{"compound": "AlZn3", "space_group": "I4/mmm, No. 139", "method": "BEEF-vdW", "DOS within ~0.4 eV of EF [states/eV per atom]": 0.297}
{"compound": "Mg2C3", "space_group": "C2/m", "system": "(100) surface, 4.7 Å film", "method": "DFT-LDA", "E_vac − E_CBM [eV]": 3.15}
{"compound": "Ca6GaZn5", "space_group": "C2/m, No. 12", "system": "Al on the Zn site (site 2 of 3), 1 in every 15 substituted", "method": "DFT (PBEsol)", "DOS within ~0.4 eV of EF [states/eV per atom]": 0.590}
{"compound": "TlHgInBrCl5", "space_group": "P1", "method": "SevenNet-l3i5 (machine-learned potential)", "cell volume per atom [Å³ per atom]": 33.3}
{"compound": "ordered IrGa0.2Al0.8", "space_group": "P4/mmm, No. 123", "system": "neutral Ir-on-Al antisite (site 2 of 2), 40-atom supercell", "method": "DFT-LDA", "DOS within ~0.4 eV of EF [states/eV per atom]": 0.440}
{"compound": "Mg2InSbN4", "space_group": "Pmn21", "system": "Bi substituting for Sb, 1 in 4", "method": "vdW-DF2", "remark": "doubtful: it includes the strain energy of another functional's geometry", "energy of substitution [eV]": 1.44}
{"compound": "(001)-oriented BN2Sc surface", "space_group": "C2/m, No. 12", "system": "9.8 Å thick film", "method": "rev-vdW-DF2", "remark": "doubtful: it includes the strain energy of another functional's geometry", "surface energy γ [J m-2]": 0.60}
{"compound": "ordered Hg0.5Zn0.5Se", "space_group": "P1, No. 1", "system": "neutral Se vacancy (site 3 of 4), 32-atom supercell", "method": "DFT-LDA", "calculated maximum bandgap in the neighbourhood of the Fermi energy [eV]": 0.722, "calculated energy of the lowest unoccupied state relative to the highest occupied state [eV]": 0.722}